Computed values

fcc Co(100)
functional: RPBE
εd − EF of surface-layer Co: -1.45 eV

coherently strained Co monolayer on Cu(100)
functional: PBEsol
remark: the added element's arrangement is assumed
εd − EF of surface-layer Co: -1.38 eV